Simulation summary

triclinic AgHg<sub>6</sub>InSi<sub>4</sub>O<sub>4</sub>F<sub>24</sub> (P1) / r2SCAN meta-GGA / magnetic moment 0.00 μB/atom
tetragonal Co<sub>2</sub>Al<sub>2</sub>S<sub>5</sub> (I-4m2) / r2SCAN+rVV10 / magnetic moment 0.00 μB/atom
Mg3Al3N5 (R3m) / HSE06 hybrid DFT / magnetic moment 0.00 μB/atom
orthorhombic ScGa<sub>3</sub>N<sub>4</sub> (Pmc2<sub>1</sub>) / r2SCAN meta-GGA / magnetic moment 0.00 μB/atom
hexagonal K<sub>2</sub>ZnSn (P6<sub>3</sub>/mmc) / r2SCAN+rVV10 / magnetic moment 0.00 μB/atom
rhombohedral Cd<sub>3</sub>IrO<sub>6</sub> (R-3c) / r2SCAN meta-GGA / magnetic moment 0.00 μB/atom
NiMnTe3 (Cm) / r2SCAN+rVV10 / magnetic moment 0.00 μB/atom
orthorhombic Ge<sub>2</sub>Te (Ama2) / r2SCAN+rVV10 / magnetic moment 0.00 μB/atom
NiAu2ZrO4 (C2/c) / r2SCAN+U / magnetic moment 0.00 μB/atom
cubic Zn<sub>6</sub>TcO<sub>8</sub> (Fm-3m) / r2SCAN meta-GGA / magnetic moment 0.00 μB/atom
monoclinic AlWO<sub>5</sub> (P2<sub>1</sub>/c) / r2SCAN+rVV10 (remark: the magnetic order is undecided) / magnetic moment 0.07 μB/atom
tetragonal Sm<sub>2</sub>MoMn<sub>2</sub>FeGe<sub>4</sub> (P-4m2) / r2SCAN meta-GGA (remark: 4f moments left out) / magnetic moment 0.39 μB/atom
hexagonal CrAs (P6<sub>3</sub>/mmc) / r2SCAN+rVV10 / magnetic moment 0.00 μB/atom [measured: CrAs (zincblende, F-43m): saturation moment per atom 1.5 μB (film, 300 K, epitaxial on GaAs(001), field in plane, SQUID magnetometry)]
monoclinic V<sub>2</sub>(CN<sub>2</sub>)N<sub>2</sub> (C2/m) / r2SCAN meta-GGA / magnetic moment 0.00 μB/atom
triclinic InAlNbSe<sub>5</sub> (P1) / r2SCAN+rVV10 (remark: the magnetic order is undecided) / magnetic moment 0.11 μB/atom
triclinic K<sub>4</sub>LiSn<sub>2</sub>N<sub>3</sub> (P1) / r2SCAN meta-GGA / magnetic moment 0.00 μB/atom
triclinic CoGa<sub>2</sub>O<sub>5</sub> (P-1) / r2SCAN+U / magnetic moment 0.00 μB/atom
tetragonal AgZn<sub>2</sub>InS<sub>4</sub> (I-42m) / r2SCAN meta-GGA / magnetic moment 0.00 μB/atom
monoclinic La<sub>3</sub>MoO<sub>6</sub> (C2) / r2SCAN meta-GGA / magnetic moment 0.00 μB/atom
orthorhombic SrNi<sub>2</sub>B<sub>2</sub> (Cmcm) / r2SCAN meta-GGA / magnetic moment 0.00 μB/atom
trigonal ZnAl<sub>2</sub>Se<sub>4</sub> (P3m1) / r2SCAN meta-GGA / magnetic moment 0.00 μB/atom
orthorhombic SrMg<sub>2</sub>O<sub>3</sub> (Pmmn) / r2SCAN+rVV10 / magnetic moment 0.00 μB/atom
trigonal K<sub>2</sub>Fe<sub>2</sub>O(BO<sub>3</sub>)<sub>2</sub> (P321) / r2SCAN+U+rVV10 / magnetic moment 0.00 μB/atom
triclinic Co<sub>3</sub>O<sub>2</sub>(TeO<sub>3</sub>) (P-1) / r2SCAN+U+rVV10 / magnetic moment 0.17 μB/atom
Na21CdZr12O35(NO2) (Pm) / HSE06 hybrid DFT / magnetic moment 0.00 μB/atom
Lu2NiO5 (C2/c) / r2SCAN+U / magnetic moment 0.00 μB/atom
monoclinic CuSiF<sub>6</sub>·4H<sub>2</sub>O (P2<sub>1</sub>/c) / r2SCAN+U+rVV10 (remark: the magnetic order is undecided) / magnetic moment 0.05 μB/atom
LiMn4O8 (Cm) / r2SCAN+U / magnetic moment 0.00 μB/atom
tetragonal KNaSe<sub>2</sub> (P-42<sub>1</sub>m) / r2SCAN+rVV10 / magnetic moment 0.00 μB/atom
tetragonal SrInAlO<sub>4</sub> (I4mm) / r2SCAN meta-GGA / magnetic moment 0.00 μB/atom
FeCuGa (Cmcm) / r2SCAN meta-GGA / magnetic moment 0.00 μB/atom
orthorhombic AgCu<sub>2</sub>AsS<sub>4</sub> (Pmn2<sub>1</sub>) / r2SCAN+rVV10 / magnetic moment 0.00 μB/atom